First-principles data

r²SCAN predicts that a neutral native La interstitial (La_i) in La2O3 in C2/m (-2.4% biaxial (10-10) strain, 30-atom supercell, O-rich conditions) has a defect formation enthalpy ΔHf of 14.7 eV.
r2SCAN+D3(BJ)-ATM predicts that a neutral Ta vacancy (VTa) in TaNbP2 in Pc (32-atom host supercell, chemical potentials taken from the elemental phases) (remark: doubtful: it includes the strain energy of another functional's geometry) has a defect formation enthalpy ΔHf of 4.8 eV.
PBEsol gives a neutral N vacancy (VN) (next to 3 In and 1 Sc) in ScInN2 in P3m1 ((0001) biaxial strain ε = -2%, 36-atom cell, relative to the pure elements) a defect formation enthalpy ΔHf of 1.9 eV.
r²SCAN predicts that a neutral B vacancy (VB) in BaInBO3F2 in P-62c (48-atom host supercell, chemical potentials taken from the elemental phases) (remark: doubtful: it includes the strain energy of another functional's geometry) has a defect formation enthalpy ΔHf of 10.9 eV.
rev-vdW-DF2 predicts that a neutral Te vacancy (VTe) (site 1 of 3) in WMoSTe3 in P3m1 (24-atom host supercell, chemical potentials taken from the elemental phases) has a defect formation enthalpy ΔHf of 2.4 eV.
r2SCAN+rVV10 predicts that a neutral Te-on-Sb antisite defect (TeSb) (site 2 of 2) in trigonal GeSb4Te7 (36-atom host supercell, chemical potentials taken from the elemental phases) has a defect formation enthalpy ΔHf of 1.1 eV.
PBE gives a neutral In vacancy (VIn) in LiInTe2 in P3m1 (36-atom host supercell, chemical potentials taken from the elemental phases) a defect formation enthalpy ΔHf of 1.8 eV.
LDA gives a neutral W vacancy (VW) in W2AlN in P63/mmc (32-atom host supercell, chemical potentials taken from the elemental phases) (remark: doubtful: it includes the strain energy of another functional's geometry) a defect formation enthalpy ΔHf of 0.5 eV.
PBE+D3(BJ) gives a neutral Se vacancy in NbWS2Se2 in P-6m2 (24-atom cell, from the pure elements) a defect formation enthalpy ΔHf of 2.4 eV.
PBEsol predicts that a neutral Ba vacancy (VBa) in Ba2FeNbO6 in P4/mmm (30-atom host supercell, chemical potentials taken from the elemental phases) (remark: not the ground state) has a defect formation enthalpy ΔHf of 6.4 eV.
revPBE predicts that a neutral Ga vacancy (VGa) (site 2 of 3) in GaAlAs2 in P1 (24-atom host supercell, chemical potentials taken from the elemental phases) (remark: doubtful: it includes the strain energy of another functional's geometry) has a defect formation enthalpy ΔHf of 2.5 eV.
PBE predicts that a neutral F vacancy (next to 1 Ba and 2 Sr) in BaSrF4 in Pmn21 (24-atom cell, from the pure elements) has a defect formation enthalpy ΔHf of 6.3 eV.
PBEsol predicts that a neutral Au vacancy (VAu) in MnAu2Al in Fm-3m (32-atom host supercell, chemical potentials taken from the elemental phases) (remark: doubtful: it includes the strain energy of another functional's geometry) has a defect formation enthalpy ΔHf of 1.6 eV.
r²SCAN predicts that a neutral As vacancy (VAs) (next to 1 Ga and 3 In) in InGaPAs in Cm (36-atom host supercell, chemical potentials taken from the elemental phases) (remark: doubtful: it includes the strain energy of another functional's geometry) has a defect formation enthalpy ΔHf of 2.9 eV.
r2SCAN+D3(BJ)-ATM gives a neutral Sn vacancy (VSn) (site 2 of 3) in Sn3ZnO4 in P-1 (32-atom host supercell, chemical potentials taken from the elemental phases) a defect formation enthalpy ΔHf of 2.5 eV.
PBEsol predicts that a neutral Sb vacancy (VSb) (site 2 of 2) in In3AsSb2 in P3m1 (24-atom host supercell, chemical potentials taken from the elemental phases) has a defect formation enthalpy ΔHf of 2.0 eV.